DFT results

The 90-degree Shockley partial in zinc(II) selenide [F4̄3m, no. 216] (Burgers vector 1/6⟨112⟩, line along ⟨110⟩, glide plane (111), core structure: glide set, unreconstructed, dipole array with cores 19 Å apart) was studied in dielectric-dependent r2SCAN hybrid on r2SCAN geometries (remark: not checked against measurements), where its total energy per unit length of dislocation line, E_core + E_el + E_SF, Se/Zn core average equals 0.531 eV/Å.